Simulation summary

Task: estimate the r²SCAN result for Ga diffusion along the Σ7 (21-30)[0001] symmetric tilt grain boundary in hcp Ru (remark: this method missed its lab check).
Answer: Q along [4-510] (formation + migration) 3.40 eV

Task: estimate the r²SCAN result for Mg diffusion along the Σ17 (410)[001] symmetric tilt grain boundary in fcc Cu (remark: this method missed its lab check; may depend on the cell's width).
Answer: Q along [001] (formation + migration) 1.45 eV, change in diffusion activation energy from bulk to boundary (direction of lowest activation energy) -0.34 eV and minimum Q_gb plus segregation energy, relative to lattice diffusion -1.33 eV